Ta6IrSi [Pm-3] | r2SCAN | enthalpy of formation: -0.40 eV/atom
Hg2MoO4·H2O [C2/c] | r²SCAN+rVV10 | enthalpy of formation: -1.26 eV/atom